Calculated properties

Calculations on Be/Sn co-substituted GaN in the layered hexagonal phase, kept flat, with cation-site fractions of 4.17% and 4.17%, respectively (0 GPa, Ga44Be2Sn2N48 quasirandom supercell, single configuration) with LDA (remark: not checked against measurements) yield a lattice constant a of 3.270 Å and a lattice constant c of 4.722 Å. With LDA, we obtain for gallium and gadolinium co-doped zinc blende AlN, 4.17 at.% Ga and 4.17 at.% Gd on the cation sublattice (0 GPa, Al44Ga2Gd2N48 quasirandom supercell, single configuration) (remark: not checked against measurements) a lattice constant a of 4.384 Å. Calculations on boron and lanthanum co-doped AlN, rocksalt phase, at 4.17% and 4.17% of the cation sites, respectively (0 GPa, Al44B2La2N48 quasirandom supercell, single configuration) with LDA (remark: not checked against measurements) yield a lattice constant a of 4.097 Å. With LDA, we obtain for a (110) superlattice of perovskite SrTiO3 and SrHfO3 (3 and 1 cation planes in turn, stress-free, space group P21, pseudocubic axes a ≤ b) (remark: not checked against measurements) a lattice constant a of 3.877 Å, a lattice constant b of 3.931 Å, a lattice constant c of 3.910 Å, a volume per formula unit of 59.59 Å³, a mean bond angle at the anions that join octahedra of 166.1 degrees and a largest deviation of a cell angle from 90° of 0.1 degrees. With r2SCAN+rVV10, we obtain for layered hexagonal (held flat) AlN with Mg on 16.7% of the cation sites and Si on 16.7% of the cation sites (clamped to the wurtzite phase's (0001) plane at -3% biaxial strain, one quasi-random Al32Mg8Si8N48 cell) (remark: not checked against measurements) a lattice constant a of 3.023 Å and a lattice constant c of 4.921 Å. With PBEsol, we obtain for polar orthorhombic (Pca21) HfO2 with Tb on 6.25% of the cation sites and compensating vacancies on 1.56% of the O sites (stress-free, one quasi-random Hf30Tb2O63 cell) (remark: not checked against measurements) a lattice constant a of 5.245 Å, a lattice constant b of 5.035 Å and a lattice constant c of 5.072 Å. Calculations on indium and lanthanum co-doped AlN, rocksalt phase, at 4.17% and 4.17% of the cation sites, respectively (0 GPa, Al44In2La2N48 quasirandom supercell, single configuration) with PBEsol (remark: not checked against measurements) yield a lattice constant a of 4.155 Å. Calculations on layered hexagonal (held flat) AlN with B on 4.17% of the cation sites and Gd on 4.17% of the cation sites (stress-free, one quasi-random Al44B2Gd2N48 cell) with r²SCAN (remark: not checked against measurements) yield a lattice constant a of 3.285 Å and a lattice constant c of 4.276 Å. Calculations on beryllium and titanium co-doped zinc blende AlN, 8.33 at.% Be and 8.33 at.% Ti on the cation sublattice (0 GPa, Al40Be4Ti4N48 quasirandom supercell, single configuration) with r²SCAN (remark: not checked against measurements) yield a lattice constant a of 4.362 Å. With LDA, we obtain for wurtzite ZnO with Ce on 2.08% of the cation sites and compensating vacancies on 2.08% of the cation sites (stress-free, one quasi-random Zn46CeO48 cell) (remark: not checked against measurements) a lattice constant a of 3.182 Å and a lattice constant c of 5.175 Å. With HSE06, we obtain for polar orthorhombic (Pca21) Hf0.5Zr0.5O2 with Ga on 3.12% of the cation sites and P on 3.12% of the cation sites (stress-free, one quasi-random Hf15Zr15GaPO64 cell) (remark: not checked against measurements) a lattice constant a of 5.278 Å, a lattice constant b of 5.042 Å and a lattice constant c of 5.073 Å. Calculations on perovskite BaZrO3 with 1 Ga for Zr and 1 Nb for Zr in 8 formula units (lowest arrangement found, stress-free, space group C2/m, pseudocubic axes a ≤ b ≤ c) with r2SCAN+rVV10 (remark: not checked against measurements; its symmetry isn't settled) yield a lattice constant a of 4.148 Å, a lattice constant b of 4.148 Å, a lattice constant c of 4.175 Å, a volume per formula unit of 71.84 Å³ and a mean bond angle at the anions that join octahedra of 179.6 degrees.